r²SCAN + T-matrix and Boltzmann transport gives Sr on Si's site in zinc-blende GeSi (F-43m) (ordered model, neutral, Sr relaxed off the site, like an interstitial beside a vacancy, 1e20 defects/cm³) (remark: this method missed its lab check; rough, as its electronic state depends on the k-points; the real, disordered material conducts heat much less well; rough, as an atom is too loosely held to be harmonic; sensitive to a small gap between the defect's levels) a reduction of the lattice thermal conductivity at 300 K of 79 % and an added thermal resistivity at 300 K of 30 m K/kW.

transition-state theory on RPBE//r²SCAN+rVV10 gives the reaction O-AlMe2* + H2O → O-AlMe(OH)* + CH4 (co-reactant's ligand exchange; following O-H* + AlMe3 → O-AlMe2* + CH4; the grafted Al is bonded to one O and one OH of the surface) on hydroxylated (0001) surface of hexagonal La2O3 with 10.0 OH groups per nm² (A = 1.20 nm² per surface cell) (remark: r2SCAN+rVV10 missed its lab check on barriers; a higher saddle may lie on the way; the barrier may be largely the molecule's release from another site) a log10 of the rate of crossing the barrier in s⁻¹ (from the gas at 1 Torr, per free site, 200 °C) of -6.8, a log10 of the rate of crossing the barrier in s⁻¹ (from the gas at 1 Torr, per free site, 300 °C) of -5.3, a log10 of the rate of crossing the barrier in s⁻¹ (from the gas at 1 Torr, per free site, 400 °C) of -4.2, a log10 of the rate constant of crossing the barrier in s⁻¹ (from the adsorbed state, 100 °C) of -2.2, a log10 of the rate constant of crossing the barrier in s⁻¹ (from the adsorbed state, 200 °C) of 1.0 and a log10 of the rate constant of crossing the barrier in s⁻¹ (from the adsorbed state, 300 °C) of 3.1.

r2SCAN meta-GGA gives Si3Ge (P-4m2) with a substitutional In concentration of 1.9×10²⁰/cm³ (0.521% of Si lattice sites) (chemically ordered alloy, neutral supercell dopants, site coordinated by 2 Si + 2 Ge, host r2SCAN lattice constants, mm2 site symmetry, SOC neglected) (remark: not checked against measurements) a computed band gap of the undoped host of 0.553 eV.

PBEsol on HSE06 geometries gives Al on Hf's site next to interstitial H in HfZrO4 (Pc) (polar orthorhombic phase, Hf and Zr in alternate (001) planes, charge +1, spin 1/2, about C1 symmetry, nucleus: H with 1 O at 0.98 Å and 1 Zr at 2.45 Å, part of the defect, 3.08 Å from the atom with the most spin) (remark: a lower, rearranged state exists) an isotropic ¹H hyperfine coupling a of 0.15 MHz, an axial ¹H hyperfine coupling b (A∥ = a + 2b) of 5.17 MHz and a net spin on the atom (in its Voronoi cell) of 0.006 electrons.

r²SCAN+rVV10 gives a Ti cluster of 4 atoms on the Si(111) surface, each top Si site bearing a single CH3 (minimum-energy configuration found, non-reacted with the surface) (remark: this method missed its lab check; includes a change of depth between the clusters; a much lower form may have been missed; rests on an intact structure that is metastable against reacting with the surface; the flat form may be barely stable, or a saddle) an energy to split into adsorbed clusters of 2 and 2 atoms of 1.28 eV.

HISS gives an O vacancy holding one H in amorphous Sn-Zn oxide (Sn:Zn = 2:1) (per-site values, averaged) (remark: a learned potential made the glass; not checked against measurements; in r2SCAN it would probably ionise first at some sites) a lowest single-hop barrier (charge +1, from H on metal to a hydroxyl) of 1.27 eV.

HISS predicts that an O vacancy with 2 N in place of 2 O beside it near the interface of orthorhombic HfO2(100) on amorphous SiO2 (orthorhombic HfO2 side, distance to interface 1 = 0.7 Å) (remark: one site in one model; involves a charge at which two N have bonded as N2 or its anion; the defect moves or rebonds away from this site; includes a wider rearrangement of the stack; the same calculation in HSE06 missed its lab check) has a transition level above valence band of orthorhombic HfO2 (+4/+3) of 2.89 eV and a transition level above valence band of orthorhombic HfO2 (+3/0) of 4.17 eV.

HSE06-D3(BJ)//r²SCAN+rVV10 gives the reaction O-InEt2* + O3 → O-InEt(OOOEt)* (oxidant's insertion; following O-H* + InEt3 → O-InEt2* + C2H6; the grafted In is bonded to one O and one OH of the surface) on alpha-cristobalite SiO2 (101) surface, single silanol coverage 4.9 /nm² (A = 1.63 nm² per surface cell) (remark: not checked against measurements; its electronic state is in doubt; one determinant describes ozone poorly) a transition-state energy (relative to the separated reactants) of -0.66 eV and a reverse barrier of 2.44 eV.

r²SCAN+rVV10 gives N in place of O at the 180° domain wall on (010) in polar orthorhombic (Pca21) HfO2 (with the tetragonal pattern reversed and the polar layers in register, which is locally Pbca, at -2% biaxial strain across the polar axis, charge -1, defect at (0.25, 0.75, 0.25) of the non-polar parent's cell, 3-fold O site, one defect per 52 Å² of wall, wall moving with oxygen crossing the cation plane) (remark: not checked against measurements; uncorrected for its images' field, which can attract the wall) a barrier for the wall to step through the defect (easier direction) of 0.727 eV, a barrier for the wall to step through the defect (harder direction) of 0.758 eV, a highest overall climb for the wall to pass the defect (easier direction) of 0.773 eV and a highest overall climb for the wall to pass the defect (harder direction) of 0.802 eV.

GGA-PBEsol gives orthorhombic ZrO2 (Pbcn, nonpolar) doped with 3.12 cation% Sc and 1.56 anion% Cl (zero stress, one Zr31ScO63Cl special quasirandom structure (SQS)) (remark: not checked against measurements) an energy relative to the polar Pca21 phase of 101.6 meV per formula unit.

HISS + transition-state theory with a kT/h prefactor predicts that a Si3≡C• dangling bond near the SiO2/4H-SiC(1-100) interface (1.2 Å into the 4H-SiC from interface 2, total charge 0, reaction: C• + H2 → C-H + H) (remark: one path at one site in one model; the same calculation in HSE06 missed its lab check) has a log10 of the zero-point-corrected forward rate per second (at 125 °C) of 2.6, a log10 of the zero-point-corrected forward rate per second (at 400 °C) of 7.1, a log10 of the zero-point-corrected reverse rate per second (at 125 °C) of 4.0 and a log10 of the zero-point-corrected reverse rate per second (at 400 °C) of 7.9.

RPBE predicts that interfacial diffusion of W at the Rh(111)/TaN(0001) coincidence interface with Ta-terminated WC-type TaN (lattices matched 16:13 by surface cells, in-plane rotation 13.9°, TaN lattice strained to fit by 1.5% and 1.5%) (remark: the same calculation in r2SCAN missed its lab check; an idealized interface; metastable, as the host can rebuild around the defect) has an energy of the pair of substitutional W and a vacancy on Rh sites above the most stable state of W there of 1.29 eV.

r²SCAN+rVV10 gives the removal of one surface atom as GaCl3(g) on GaN(10-10) (one NH2 per top Ga, one H per top N) after HCl adsorption of 6.1 nm⁻² (surface area of 0.99 nm² per cell) (remark: not checked against measurements; an upper bound) a removal energy (at the easiest site found, with any ligands taken from the surface) of 3.93 eV.

LAK on r²SCAN geometries predicts that an In atom (bonded to 4 O; to 5 O without the defect; 3.61 Å from the defect) at an O vacancy holding one H (charge -1; as H on metal; the missing O was bonded to 3 In; nearest metals In at 1.7 Å, In at 1.9 Å, In at 2.2 Å, In at 3.3 Å and In at 3.7 Å) in In2O3 in the amorphous state (remark: such values missed their lab check, which had only other elements; a learned potential made the glass; the structure isn't a minimum in HSE06; it may ionize in a larger cell; metals trap two of the electrons, and in HSE06 such forms are almost never as stable as charge +1) has a quadrupole coupling C_Q of ¹¹⁵In of -321 MHz.

rev-vdW-DF2 gives the reaction COH* → OH* + C* on Al/Cu-terminated η2-CuAl(001) (axes b < c < a) (remark: this method missed its lab check) an activation barrier from the adsorbed reactant of 0.11 eV.

r²SCAN+rVV10 predicts that an O atom (in C2H3O2; bonded to C, and to Hf of the surface) of reacted acetic acid (split into C2H3O2 (on Hf) and H (on O)) on clean amorphous HfO2 (coverage 0.84 × 10¹⁴ cm⁻²) (remark: one small patch, and a learned potential made the glass; other products may be lower) has a bond length O-C of 1.31 Å, a bond length O-Hf (to the surface) of 2.01 Å and a height above the adsorbate-free surface's top heavy atom of 0.2 Å.

rev-vdW-DF2 gives the dissociation of adsorbed SiCl3F into adsorbed SiCl3 and F on the Si/Ti-terminated Ti5Si3(0001) surface (remark: not checked against measurements; the program warned about an electronic state) a reaction energy (each species adsorbed separately) of -1.72 eV.

r²SCAN+rVV10 gives CHF3 on a Ge(100)-(2×1) slab whose dimers each hold one OH and one H, with all OH on the same side of the row (not dissociated, surface concentration 0.78E14 cm-2) (remark: not checked against measurements) an adsorption energy (negative if bound) of -0.39 eV.

GGA-PBEsol gives oxygen interstitial at an edge dislocation with Burgers vector b = 1/2⟨110⟩ in Ag (#225) (b = 1/2⟨110⟩, line direction ⟨112⟩, slip plane (111), defect spacing of 9.9 Å along the line) (remark: the same calculation in r2SCAN missed its lab check) a binding energy to the dislocation (positive if they attract) of 0.46 eV.

r²SCAN on HSE06 geometries gives C incorporated on the Al sublattice neighboring Hf incorporated on the Al sublattice in sapphire (Al2O3) (charge +1, spin 1/2, about C3 symmetry, nucleus: Al with 6 O at 1.84 to 1.96 Å, 2.95 Å from the atom with the most spin, mean of 3 alike) (remark: this charge is never the stable one; the isotropic part lacks core polarization) an isotropic ²⁷Al hyperfine coupling a of 5.71 MHz and an axial ²⁷Al hyperfine coupling b (A∥ = a + 2b) of 0.93 MHz.

r²SCAN+rVV10 on rescaled r²SCAN geometries gives P interstitial migration in Ta (#229) (remark: not checked against measurements) a migration barrier for diffusion in three dimensions (without zero-point energy) of 0.96 eV and a migration barrier for diffusion in three dimensions (with zero-point energy from r2SCAN) of 0.94 eV.

LAK on r²SCAN geometries gives an In atom (bonded to 5 O and 1 H; to 6 O without the defect; 2.29 Å from the defect) at an O vacancy holding two H (charge +2; as one H on metal and a hydroxyl; the missing O was bonded to 3 In; nearest metals In at 2.0 Å, In at 2.3 Å, In at 2.7 Å, Zn at 2.8 Å and In at 3.5 Å) in amorphous In-Zn oxide (In:Zn = 5:1) (remark: such values missed their lab check, which had only other elements; a learned potential made the glass) a quadrupole coupling C_Q of ¹¹⁵In of -313 MHz.

PBE0-D3(BJ)//ωB97X-D3(BJ) predicts that the gas-phase dissociative electron attachment e⁻ + Se(NHMe)(NEtMe) → Se(NEtMe) + NHMe⁻ (remark: not checked against measurements) has a thermochemical threshold energy at 0 K of 1.65 eV.

LAK on r²SCAN geometries gives an In atom (bonded to 6 O; 3.15 Å from the defect) (the lower in coupling of 2 such) at interstitial H (charge -1; as a hydroxyl; nearest metals Zn at 2.5 Å, In at 2.7 Å, Zn at 2.7 Å, Zn at 2.8 Å and In at 3.1 Å) in amorphous In-Ga-Zn oxide (In:Ga:Zn = 2:1:3) (remark: such values missed their lab check, which had only other elements; a learned potential made the glass; metals trap two of the electrons, and in HSE06 such forms are almost never as stable as charge +1; includes a lasting rearrangement of the glass) a quadrupole coupling C_Q of ¹¹⁵In of 125 MHz.